Calculated properties

compound	system	theory	remark	result
bare TiN (100) substrate	C atom (in C4F6; bonded to 2 F and 2 C; one of 2 alike) of reacted octafluorocyclobutane (split into C4F6 (on Ti) and 2 × F (on Ti)), coverage 0.86 per nm²	r²SCAN+rVV10	other products may be lower	shortest C-F bond distance 1.35 Å; largest bonded C–F distance 1.38 Å; min. C-C bond distance 1.49 Å; C-C bond length (max) 1.56 Å; z coordinate relative to the highest non-hydrogen atom of the slab without adsorbate 3.5 Å
amorphous SiO₂ surface bearing 4.1 OH groups per nm²	reaction O-H* + Ru(acac)2(CO)2 → O-Ru(acac)(CO)2* + Hacac (Ru(acac)2(CO)2 = bis(acetylacetonato)dicarbonylruthenium) at a full inhibitor layer of acetic acid (bound by AcOH + OH* → C2H3O2* + H2O; 3.4 per nm²), 1.45 nm² cell	rev-vdW-DF2//r²SCAN+rVV10	not checked against measurements; one patch of a glass that a learned potential made; other bonds change too; the slab has a lower form	E(adsorbed products) − E(separated reactants) 0.79 eV; overall reaction energy, separated reactants to separated products 0.75 eV